DFT results

Task: estimate the r2SCAN meta-GGA result for the (100) surface of TlNa<sub>2</sub>PS<sub>4</sub> (I-42m, no. 121) (film thickness 14.1 Å).
Answer: surface energy σ 0.3 J/m²

Task: estimate the MACE-MPA-0 (machine-learned potential) result for the (010) surface of KCNS (Pbcm, no. 57) (film thickness 16.4 Å).
Answer: surface energy σ 0.2 J/m²

Q: What does DFT (PBEsol) give for MoVNb<sub>2</sub> (Fm-3m, no. 225)?
A: The c<sub>44</sub> is 26.33 GPa, the Poisson's ratio (Voigt–Reuss–Hill average) is 0.406, the longitudinal sound velocity v<sub>l</sub> (polycrystalline) is 5.492 km/s, the polycrystalline shear wave velocity is 2.187 km/s and the elastic Debye temperature θ<sub>D</sub> is 294.0 K.

Task: estimate the r²SCAN+rVV10 result for the (100) surface of SnZr<sub>3</sub>N (Cmcm, no. 63) (film thickness 3.4 Å).
Answer: electron work function 3.5 eV

Q: What does HSE06 hybrid DFT give for the (100) surface of SrBaSi (Pnma, no. 62) (film thickness 12.6 Å)?
A: The surface energy σ is 0.5 J/m².

Q: What does HSE06 hybrid DFT give for the (0001) surface of Ga<sub>2</sub>Zn<sub>2</sub>Pt<sub>2</sub>Sc (R-3m, no. 166) (film thickness 13.8 Å)?
A: The calculated E<sub>g</sub> is 0.0 eV.

Task: estimate the r²SCAN+rVV10 result for a potassium-for-strontium substitution in AuSrP (P2<sub>1</sub>3, no. 198) (on 1 of 8 sublattice sites) (remark: doubtful: it includes the strain energy of another functional's geometry).
Answer: substitution energy 1.7 eV

Task: estimate the SevenNet-l3i5 (machine-learned potential) result for the (110) surface of Pd<sub>2</sub>ScY (Fm-3m, no. 225) (film thickness 7.1 Å).
Answer: surface energy σ 0.7 J/m²

Task: estimate the DFT (PBEsol) result for a copper-for-nickel substitution (site 1 of 5) in Ni<sub>14</sub>MnMo (P4/mmm, no. 123) (on 1 of 28 sublattice sites).
Answer: DOS within ~0.4 eV of E<sub>F</sub> 1.388 states/eV per atom, spin polarisation of the electronic states near the Fermi level -17.06 %, net spin magnetization integrated over the cell 13.43 Bohr magnetons and max. atomic spin moment m<sub>s</sub> 2.975 Bohr magnetons

Task: estimate the r2SCAN meta-GGA result for the (110) surface of ThSe (Pm-3m, no. 221) (film thickness 5.1 Å) (remark: doubtful).
Answer: DOS within ~0.2 eV of E<sub>F</sub> 0.925 states/eV per atom

Q: What does MS-B86bl give for Ti substituting for Zr in Hf2Zr2Al3 (P6/mmm) (1 in 12)?
A: The DOS within ~0.4 eV of E<sub>F</sub> is 0.572 states/eV per atom.

Task: estimate the HSE06 hybrid DFT result for a film with its surfaces parallel to the (11-20) planes of SnIn<sub>2</sub>SrO<sub>6</sub> (approximately 11 Å thick, indexed in the ordered unit cell, with S on the outermost O sites).
Answer: calculated E<sub>g</sub> 2.7 eV